Calculated properties

| Compound | Space group | System | Theory | Remark | Result |
|---|---|---|---|---|---|
| rhombohedral S | R-3 | +0.75% biaxial strain in the (0001) plane | HSE06+D3 | doubtful | harmonic average of the effective mass of holes over crystal directions 2.908 m_e |
| n-decane (C10H22) | - | - | HSE06+D3 | doubtful | harmonic average of the effective mass of holes over crystal directions 1.554 m_e |
| BaCaBiBr (barium calcium bismuth bromide) | R-3m, #166 | uniaxially strained by -4.5% along [1-100], zero transverse strain | LDA (VWN) | - | harmonic average of the effective mass of holes over crystal directions 1.124 m_e |
| YAB (Al3YB4O12) | - | at p = 16 GPa | GLLB-SC | doubtful | harmonic average of the effective mass of holes over crystal directions 4.021 m_e |
| RbOsF6 (rubidium osmium fluoride) | R-3m, #166 | - | AM05 | doubtful | harmonic average of the effective mass of holes over crystal directions 7.014 m_e |
| Hg3Mg2SSe4 | R3m, #160 | - | r²SCAN | doubtful: the gap is so narrow that the bands may be inverted | harmonic average of the effective mass of holes over crystal directions 0.135 m_e |
| Ag2MgSnS4 | I-42m | - | r²SCAN | - | harmonic average of the effective mass of holes over crystal directions 0.470 m_e |
| ZrSe2O6 | P-3m1 | -1.5% biaxial strain in the (0001) plane | r2SCAN+D3(BJ) | - | harmonic average of the effective mass of holes over crystal directions 2.082 m_e; strain energy 4.321 meV/atom; half-trace of the in-plane stress tensor (compression negative) -2.817 GPa |
| Al2SeSCl2 | Pm, #6 | under uniaxial strain of +1.2% in the [010] direction | DFT-LDA | doubtful | harmonic average of the effective mass of holes over crystal directions 1.321 m_e |
| NaCdF3 | Pm-3m | - | r²SCAN | doubtful | harmonic average of the effective mass of holes over crystal directions 0.999 m_e |
| C12H8O4S4 | C2221 | +2.4% biaxial strain in the (001) plane | rVV10 | doubtful | harmonic average of the effective mass of holes over crystal directions 7.942 m_e |
| Pb2BO3Br | P321, #150 | - | r²SCAN | - | harmonic average of the effective mass of holes over crystal directions 1.105 m_e; isotropic shear modulus μ (Hill approximation) 15.16 GPa; E_Hill 39.51 GPa; C11 72.20 GPa; C12 42.30 GPa |
| C4H4O2 | P2_1, #4 | - | SOGGA11 | doubtful | harmonic average of the effective mass of holes over crystal directions 3.401 m_e |
| ScBiSn2Se2S3 | Cm, #8 | biaxial ε∥ = +1.2%, (001) plane | GGA-PBEsol | - | harmonic average of the effective mass of holes over crystal directions 0.255 m_e; strain energy 2.365 meV/atom; half-trace of the in-plane stress tensor (compression negative) 1.266 GPa |
| H3CdSCl3 | Pm, #6 | - | DFT-LDA | doubtful | harmonic average of the effective mass of holes over crystal directions 0.577 m_e |
| YbBiO4 (ytterbium bismuth oxide) | I4_1/amd, #141 | - | GGA-PBEsol | 4f levels left out | harmonic average of the effective mass of holes over crystal directions 1.364 m_e |
| NiMnSe2O8 | P-3m1, #164 | - | GGA-PBEsol | not the ground state; doubtful | harmonic average of the effective mass of holes over crystal directions 2.996 m_e |
| SiGeO4 | I-4 | +1.8% shear strain between [100] and [001] | HSEsol | doubtful | harmonic average of the effective mass of holes over crystal directions 4.870 m_e |
| KBrCl6 | C2/m, #12 | - | r²SCAN | doubtful | harmonic average of the effective mass of holes over crystal directions 1.121 m_e |
| BiNS2F6 | Cmmm, #65 | +1.5% shear, axes [100] and [010] | HSE06+D3 | doubtful | harmonic average of the effective mass of holes over crystal directions 1.518 m_e |
| C5H12N2S | P21/c | at 0.5 GPa | r2SCAN+D4 | - | harmonic average of the effective mass of holes over crystal directions 3.178 m_e |
| BaScAgSe3 | P21/m | +0.8% biaxial strain in the (001) plane | GGA-PBEsol | - | harmonic average of the effective mass of holes over crystal directions 0.425 m_e; strain energy 0.704 meV/atom; half-trace of the in-plane stress tensor (compression negative) 0.617 GPa |
| PbZn2O3 | Immm | at 2.5 GPa | GGA-PBEsol | doubtful | harmonic average of the effective mass of holes over crystal directions 0.855 m_e |
| Li3SbS3 | R-3, #148 | biaxial ε∥ = +2%, (0001) plane | GGA-PBEsol | - | harmonic average of the effective mass of holes over crystal directions 1.104 m_e; strain energy 2.703 meV/atom; half-trace of the in-plane stress tensor (compression negative) 1.147 GPa |